Simulation summary

We ran DFT-r2SCAN on ZnTaO3F (P-1) (T = 300 K) and found that its wavenumber below which vibrational modes carry 50% of the heat current is 51 cm^-1 and its wavenumber below which vibrational modes carry 90% of the heat current is 321 cm^-1. We ran r2SCAN+U on SrNi(SeO4)2 (R-3) (T = 300 K) and found that its lattice thermal conductivity (κ_l) along [100] is 1.8 W/m·K, its phonon thermal conductivity along b is 1.8 W/m·K and its κ_lat (c axis) is 1.4 W/m·K. We ran DFT-r2SCAN on Cu3Au-type HfRh3 and found that its Raman efficiency (strongest line) is 0 ×10⁻⁹ per cm per sr and its summed Raman efficiency ΣS_i (all peaks) is 0 ×10⁻⁹ per cm per sr. We ran DFT-r2SCAN on CuRhO2 (P63/mmc) and found that its distance between the nearest copper and oxygen atoms is 1.83 Å and its distance between the nearest rhodium and oxygen atoms is 2.05 Å.